{"formula": "Lu2RhCoC2", "sg": "No. 47", "xc": "PBEsol", "a-axis lattice constant [Å]": 3.554, "unit-cell parameter b [Å]": 3.772, "c lattice constant [Å]": 6.435, "ρ [g/cc]": 10.31, "average nearest-neighbor distance [Å]": 2.028, "shortest Lu nearest-neighbour distance [Å]": 2.420}
{"formula": "ZrSiC2", "sg": "No. 160", "xc": "rSCAN", "calculated Eg [eV]": 1.24}
{"formula": "CdMgSTe", "sg": "No. 160", "case": "biaxially strained by +3% in the (10-10) plane, cell otherwise fixed", "xc": "PBE", "strain-induced change in total energy [meV/atom]": 14.12, "average in-plane normal stress (+ tensile, − compressive) [GPa]": 2.536}
{"formula": "AuCuSn2", "sg": "P-3m1", "case": "+1.2% uniaxial strain along [0001]", "xc": "PBEsol", "remark": "doubtful", "average strain perpendicular to the loading direction [%]": -0.369}
{"formula": "CoNiB2", "sg": "No. 31", "xc": "LDA", "electronic density of states near the Fermi level (within about 0.2 eV) [states/eV per atom]": 0.468}
{"formula": "Sn5C4Ge", "sg": "No. 160", "xc": "rev-vdW-DF2", "ρ [g/cc]": 6.452, "average nearest-neighbor distance [Å]": 2.246, "a-axis lattice constant [Å]": 3.669, "c lattice constant [Å]": 47.30, "first-shell ⟨d⟩ at the Sn site [Å]": 2.225}
{"formula": "FeCo7", "sg": "No. 69", "case": "biaxially strained by -2% in the (010) plane", "xc": "PBE", "cell volume per atom [A^3/atom]": 10.8}
{"formula": "Ca6BiSbN2", "sg": "No. 225", "xc": "r²SCAN", "lowest zone-centre optic mode frequency (negative when imaginary) [1/cm]": 81.45}
{"formula": "PbSi6C7", "sg": "No. 160", "xc": "RPBE", "electronic density of states near the Fermi level (within about 0.4 eV) [states/eV per atom]": 0.032}
{"formula": "InAlBN3", "sg": "P3m1", "xc": "PET-OMat-S (machine-learned potential)", "remark": "without LO-TO splitting", "maximum zone-center phonon frequency (no LO-TO splitting) [1/cm]": 1191}
{"formula": "Fe2CoPd", "sg": "No. 166", "xc": "PET-OMat-S (machine-learned potential)", "K0 [GPa]": 167}
{"formula": "Sr2Mg3As2O2", "sg": "No. 139", "xc": "PBEsol", "lowest zone-centre optic mode frequency (negative when imaginary) [1/cm]": 83.47}
{"formula": "SnZr2CGe2", "sg": "No. 119", "xc": "LAK", "remark": "doubtful", "electronic density of states near the Fermi level (within about 0.2 eV) [states/eV per atom]": 0.378}
{"formula": "Hf3TiSSe7", "case": "sheet", "xc": "LAK", "ionization potential (IP) [eV]": 5.76}
{"formula": "HfO2", "sg": "P42/nmc", "xc": "PBEsol", "remark": "doubtful: it includes the strain energy of another functional's geometry", "enthalpy of formation [eV/atom]": -3.63, "observed": "HfO2 (phase not stated): formation enthalpy = -271 kcal/mol (298 K)"}
{"formula": "In2SbAs", "sg": "R3m", "xc": "PBE", "ρ [g/cc]": 5.358, "average nearest-neighbor distance [Å]": 2.742, "a-axis lattice constant [Å]": 4.540, "c lattice constant [Å]": 44.42, "average of the 4 shortest interatomic distances from the Sb site [Å]": 2.834}
{"formula": "Na2GeO3", "sg": "Cmc21", "xc": "MACE-MPA-0 (machine-learned potential)", "enthalpy of formation [eV/atom]": -1.93}
{"formula": "RuMn3O8", "sg": "Pm", "case": "+1.6% uniaxial strain along [100]", "xc": "PBEsol", "remark": "not the ground state; doubtful", "total magnetic moment per atom [μB per atom]": 0.59}
{"formula": "GeSn2N4", "sg": "P21/m", "case": "at 5 GPa", "xc": "HSE06@PBE", "calculated Eg [eV]": 2.07}
{"formula": "Ba2AuGaCl8", "sg": "No. 99", "xc": "PBE+D3(BJ)", "remark": "doubtful", "electronic density of states near the Fermi level (within about 0.4 eV) [states/eV per atom]": 0.131}
{"formula": "AuIn3", "sg": "No. 12", "case": "biaxially strained by -2.25% in the (001) plane", "xc": "PW91", "electronic density of states near the Fermi level (within about 0.2 eV) [states/eV per atom]": 0.417, "average in-plane normal stress (+ tensile, − compressive) [GPa]": -0.930}
{"formula": "Os4GeSi3", "sg": "No. 146", "xc": "LDA", "cell volume per atom [A^3/atom]": 13.4}
{"formula": "hexagonal close-packed Lu", "xc": "r²SCAN", "lowest zone-centre optic mode frequency (negative when imaginary) [1/cm]": 72.50}
{"formula": "BaSrTi2O6", "sg": "No. 38", "case": "ε = +1.5% along [001], all other strain components zero", "xc": "rigid-ion Morse (force field)", "remark": "doubtful", "strain-induced change in total energy [meV/atom]": 1.966, "uniaxial stress (+ tensile, − compressive) [GPa]": 3.288}